DFT results

formula  system  theory  remark  E_em for hole capture at q = -2 (vertical, if radiative) [eV]  vertical optical transition energy for hole ionization at q = -1 [eV]
m-hafnium oxide  H_i-Al_Hf pair, total magnetization (μB): 1 for q = -1, 0 for q = -2, metastable minimum for q = -1  r2SCAN  one charge is never the lowest (negative U); it has rearranged away from the named sites; the host also self-traps holes; such energies were too low in their lab check  0.58  3.91